Simulation summary

| Compound | System | Theory | Remark | A_iso(⁸⁹Y) [MHz] | Axial component b of the ⁸⁹Y hyperfine tensor (where A∥ = a + 2b) [MHz] |
|---|---|---|---|---|---|
| cubic Y₂O₃ | N atom occupying an O lattice site, charge +3, spin 1, about C1 symmetry, nucleus: Y with 5 O at 2.15 to 2.30 Å and 1 N at 2.72 Å, 2.72 Å from the atom with the most spin | PBEsol on HSE06 geometries | this charge is never the stable one; the isotropic part lacks core polarization | -1.70 | -1.05 |